When ordered Cd0.5Zn0.5S0.75Se0.25 (space group #156) is calculated with B3LYP, the computed direct band gap is 2.185 eV.